r²SCAN predicts that substitutional Y on the Al site in Ti2AlC (space group P63/mmc) (remark: not checked against measurements) has a dissolution energy of Y with elemental bulk Y and Al as reference states of 1.64 eV.
r²SCAN+rVV10 gives one He atom in amorphous phase of CaMgSi2O6 (lowest-energy site in one cell, centered 2.39 Å from the nearest atom of the pristine glass, shortest contact He–Ca 2.43 Å) (remark: not checked against measurements; a learned potential made the glass) a gas insertion energy E_ins (w.r.t. the free gas, negative for binding) of 0.08 eV and a zero-point energy correction to the solution energy of 0.04 eV.
PBEsol on r²SCAN geometries predicts that substitutional Mn on the Nb site in NbSi2 (space group P6222) (remark: not checked against measurements) has a dissolution energy of Mn with elemental bulk Mn and Nb as reference states of 1.49 eV.
r²SCAN gives an added nickel atom in amorphous SiOₓ at x = 1.5 (charge state 0, ground-state site in each structural model, averaged over models) (remark: not checked against measurements; the glass is a bond-switching model) a solution energy with respect to elemental bulk Ni of 1.51 eV and an insertion energy relative to an isolated Ni atom of -3.08 eV.
r²SCAN+rVV10 on rescaled r²SCAN geometries predicts that fluorine trapped by the molybdenum vacancy in MoP (space group P-6m2) (F coordination: 2 Mo + 4 P, incl. E_f of the Mo vacancy, μ_F from F2(g), μ_Mo from elemental Mo) (remark: not checked against measurements) has a solution energy without ZPE correction of 0.94 eV and a ZPE-corrected solution energy (ZPE from r2SCAN) of 0.97 eV.
r²SCAN predicts that the In interstitial in NbN (space group P-6m2) (remark: not checked against measurements; it pushes an atom of Nb off its site) has an In defect formation energy (reference: elemental bulk In) of 14.06 eV.
r²SCAN gives O trapped at a vacancy of Si in MoSi2 (space group I4/mmm) (O next to 2 Si and 1 Mo, including the vacancy's formation, O taken from O2 gas, removed Si referred to the pure element) (remark: not checked against measurements; vacancy energies converge slowly with the cell's size in this crystal) a solution energy without ZPE correction of 1.46 eV and a dissolution energy including zero-point vibrational energy of 1.48 eV.
r²SCAN gives an extra Ga atom in densified amorphous SiO2 (charge +2, Fermi level at mid-gap, mean over cells' lowest sites) (remark: not checked against measurements; the glass is a bond-switching model) a solution energy with respect to elemental bulk Ga of 3.63 eV and an insertion energy relative to an isolated Ga atom of 0.79 eV.